1. ZrRh2In2 intermetallic (space group #164): r2SCAN average Bader charge of Zr 1.65 e, average Bader charge of Rh -1.17 e, average Bader charge of In 0.35 e
2. Hf2CuZn intermetallic (space group #225): r2SCAN absorption cross section per particle volume (C_abs/V) for a small sphere immersed in water, 400 to 700 nm 16 μm²/μm³, absorption cross section per particle volume (C_abs/V) for a small sphere immersed in water, 700 to 1350 nm 5.6 μm²/μm³
3. Ru2Rh6Pt (space group C2/m): r2SCAN zz component of the Ru electric-field-gradient tensor in its principal axis system 0.48 ×10²¹ V/m², EFG asymmetry (Ru) 0.85, magnitude of the Ru quadrupole coupling constant 5.34 MHz, frequency of the uppermost Ru NQR line 1.45 MHz
4. barium vanadium oxide BaV13O18 (space group #1): r²SCAN+U saturation magnetic polarisation J_s 0.10 T
5. MgIn2Bi2 intermetallic (space group #8): r²SCAN+rVV10 free-carrier plasma frequency 3.06 eV, RMS Fermi velocity 6.57 ×10⁵ m/s, product of resistivity and mean free path 37.7 ×10⁻¹⁶ Ω m², smallest principal plasma frequency 2.10 eV, plasma frequency along the direction where it is highest 3.92 eV, ρλ along the most favorable axis 24.2 ×10⁻¹⁶ Ω m²
6. K2RuTe3O12 (space group #166): r2SCAN electron density-of-states effective mass 7.8 m_0, effective conduction band density of states (300 K) 5.4e+20 cm⁻³, gap to the next-higher conduction band in the same spin channel 0.00 eV, hole effective mass 8.0 m_0, hole DOS effective mass 10 m_0, effective density of states in the valence band at 300 K 8.3e+20 cm⁻³
7. lithium lanthanum neptunium oxide Li2LaNpO6 (space group #148): HSE06 calculated electronic band gap 3.19 eV
8. Cs4CaNi3F12 (space group R-3m): r²SCAN+U Pugh's ratio B/G 2.03, longitudinal elastic wave velocity (v_l) 4.22 km s⁻¹, sound velocity v_T (shear mode) 2.30 km s⁻¹, average sound velocity 2.57 km s⁻¹, θ_D 298 K, amorphous limit of the lattice thermal conductivity 0.75 W m⁻¹ K⁻¹